DFT results

Crystal & Space group & System & Functional & Remark & Result & experiment \\
\hline
hafnium tetrachloride & P2/c & - & PBE+D3(BJ) & - & mean electron mass 2.65 electron masses & - \\
SnPbP2 & P2/c & 2 + 2 superlattice & MACE-MPA-0 (machine-learned potential) & - & shear modulus (Hill average) 9.73 GPa; Young's modulus (Hill average) 26.89 GPa; Poisson's ratio (Hill average) 0.381; longitudinal speed of sound in a polycrystal 2.907 km/s; transverse speed of sound in a polycrystal 1.274 km/s; elastic Debye temperature 143.0 K & - \\
BaSrZrSnO6 & Pmm2 & 2 + 2 superlattice & rigid-ion Morse (force field) & - & volume 14 Å³ per atom & - \\
TiCrCoNiSb2 & R3m & 2 + 2 superlattice & PBEsol & - & density 7.760 g/cm³; mean distance to the nearest neighbour 2.484 Å; lattice constant a 4.127 Å; lattice constant c 40.13 Å; mean distance from Co to its 8 nearest neighbours 2.509 Å; mean distance from Ni to its 8 nearest neighbours 2.535 Å & - \\
zinc blende aluminum phosphide & - & - & PBE+D3(BJ) & - & calculated band gap 1.6 eV & band gap = 2.45 eV (300 K, indirect) \\
CaLaPbSn5 & Pmm2 & 1 + 1 superlattice & PBE & doubtful: it includes the strain energy of another functional's geometry & energy of formation -0.4 eV per atom & - \\
manganese disulfide & - & sheet, two layers, parallel, S over S & r2SCAN & - & ionization potential 5.8 eV & - \\
HfSn3S8 & Cm & - & r2SCAN+rVV10 & - & mean electron mass 0.46 electron masses & - \\
MoReS2Te2 & Cm & - & PBE+D3(BJ) & - & density of states within about 0.4 eV of the Fermi level 0.407 states/eV per atom & - \\
Fe2Pt4CuNi & Pmma & 2 + 2 superlattice & PBEsol & - & density of states within about 0.4 eV of the Fermi level 0.887 states/eV per atom; spin polarisation near the Fermi level -51.00 %; largest spin moment on one atom 3.246 μB & - \\
BiSbSe2Te & - & sheet & LDA & - & electron affinity 4.8 eV & - \\
indium monoselenide & - & sheet, two layers, turned 180°, Se over a hollow & LDA & - & ionization potential 5.7 eV & - \\
Mg3In3Si2 & Pm & - & PBE & - & density of states within about 0.4 eV of the Fermi level 0.369 states/eV per atom & - \\
SrCaScReO6 & R-3m & 2 + 2 superlattice & PBEsol & - & density 6.062 g/cm³; mean distance to the nearest neighbour 2.102 Å; lattice constant a 5.602 Å; lattice constant c 27.51 Å; mean distance from Sr to its 12 nearest neighbours 2.813 Å; mean distance from Ca to its 12 nearest neighbours 2.795 Å & - \\
ordered Hf0.5Ti0.5Si & Cmmm & - & optB86b-vdW & - & volume 16 Å³ per atom & - \\
LaYNi2C4 & Pmm2 & 1 + 1 superlattice & PET-OMat-S (machine-learned potential) & - & bulk modulus 145 GPa & - \\